When the Li_{Ag} defect in tetragonal AgPd₂Sc [P4/mmm] (1 in 8) is calculated with DFT (r2SCAN), the cell parameter a is 4.139 Å, the lattice constant c is 3.774 Å, the mean distance between the dopant and its 12 nearest neighbours is 2.820 Å and the relative change in volume per atom is -0.487 %.
We ran DFT (r2SCAN) on the As_{S} defect (site 3 of 3) in a sheet of Cl₂N₂S₃ (1 in 15) and found that its cell parameter a is 5.501 Å, its b-axis lattice constant is 6.576 Å, its distance between the outermost atomic planes is 3.044 Å, its average distance from the impurity site to its closest neighbour is 1.840 Å and its areal strain based on area per atom is 0.544 %.